Computed values

Task: estimate the r²SCAN+rVV10 result for a single SnTe sheet adopting the SnS crystal structure (-2% uniaxial zigzag strain, no in-plane Poisson relaxation, optimization started from the polar phase) (remark: not checked against measurements).
Answer: minimum Sn–Te distance for 5-fold coordinated Sn 2.90 Å and longest Sn-Te distance for 5-coordinate Sn 3.34 Å